Calculated properties

Within HSE06-D3(BJ)//r2SCAN+rVV10 with a ωB97M-V cluster correction, the etch step (*CH2)SiF3 + HF(g) + H2O(g) → *CH3 + H2O(g) + SiF4(g) (HF breaking the last Si-C back bond, with H2O as the proton's relay) on hydroxylated (101) face of α-cristobalite (SiO₂) bearing 4.9 Q³ silanols per nm² (1.63 nm² cell) (remark: not checked against measurements) is found to have an energy change on co-adsorbing the two unreacted molecules (negative means bound) of -1.33 eV, a ΔE_rxn with reactants and products at infinite separation of -1.00 eV, a ΔE (separated reactants → adsorbed products) of -1.68 eV and an energy cost of releasing both volatile products from the surface into the gas phase of 0.67 eV.
The ligand transfer F* + HCl → Cl* + HF, which hands Cl to a top Ca atom (originally bonded to 7 F) on (111) surface of CaF₂ (1.52 nm² cell) was studied in rev-vdW-DF2//r2SCAN+rVV10 (remark: r2SCAN+rVV10 missed its lab check on barriers; a higher saddle may lie on the way; a more strongly bound state lies off this path), where its overall activation energy with desorption included, taken as the largest climb from any state to a later one equals 0.37 eV.
Within rev-vdW-DF2 on r2SCAN+rVV10 geometries, one triplet O2 molecule in amorphous SiOₓ with x = 1.5 (modelled as Si44O66) (at one cell's bottleneck, in a ring of 7 Si and 5 O atoms, centred 1.99 Å from the nearest atom of the undisturbed glass, closest contact O to O 2.43 Å) (remark: not checked against measurements; the glass is a bond-switching model; the search can miss sites where the gas takes an electron or reacts) is found to have an Ea for permeation (highest transition state on the easiest route through the glass vs. the free gas) of 1.08 eV and an Ea for diffusion (highest transition state on the easiest route through the glass vs. the most stable site) of 1.35 eV.
interstitial-type H defect near the boundary of non-crystalline HfO₂ on non-crystalline SiO₂ (3.4 Å into the amorphous SiO2 from interface 1, bonded to 1 O at charge +1, bonded to 1 Si at charge -1) was studied in TASK (remark: one site in one model; the same calculation in HSE06 missed its lab check), where its (+1/-1) charge transition level above the a-HfO₂ VBM equals 3.21 eV.
Si on C's site next to interstitial O in 4H-SiC (P63mc) (in its lowest form at each charge) was studied in DD-r2SCAN (remark: not checked against measurements), where its minimum principal component of the elastic dipole tensor, charge state -2, Fermi level at the valence band maximum (positive for expansion) equals 31.0 eV, its P2 (principal elastic dipole components ordered P1 ≤ P2 ≤ P3, positive = expansive), q = -2, EF = E_VBM equals 31.3 eV and its largest principal value of the elastic dipole tensor in charge state -2 with the Fermi level at the VBM (positive for lattice expansion) equals 46.1 eV.
V_N near the Si₃N₄/Si(111) interface (0.8 Å into the amorphous Si3N4 from interface 1, at a site bonded to 3 Si) was studied in HSE06 (remark: one site in one model; a metastable level; this method missed its lab check), where its charge transition level above the Si VBM for 0 → -1, at the fixed geometry of the initial charge state equals 1.13 eV, its Franck-Condon shift in the final state of the 0 → -1 charge transition equals 0.15 eV, its charge transition level above the Si VBM for -1 → 0, at the fixed geometry of the initial charge state equals 0.83 eV, its Franck-Condon shift in the final state of the -1 → 0 charge transition equals 0.15 eV and its total mass-weighted displacement, 0/-1 equals 1.0 amu^½ Å.
Within LAK on r2SCAN geometries, an O atom (bonded to 1 Ga and 3 Zn; 3.12 Å from the defect) at an O vacancy holding one H (charge +1; as H on metal; the missing O was bonded to 1 Ga and 2 Zn; nearest metals Zn at 1.7 Å, Zn at 2.0 Å, Ga at 2.9 Å, Ga at 3.0 Å and Ga at 3.4 Å) in amorphous gallium zinc oxide with an atomic Ga:Zn ratio of 1:1 (remark: such values missed their lab check; a learned potential made the glass) is found to have a C_Q(¹⁷O) of 2.95 MHz.
Bi at the [1̄11] Σ13 (431) symmetric tilt grain boundary in bcc Mo (one solute atom per 1.01 nm²) was studied in PBEsol (remark: the same calculation in r2SCAN missed its lab check), where its E_seg,min (from a bulk Mo substitutional site, negative if bound) equals -1.33 eV.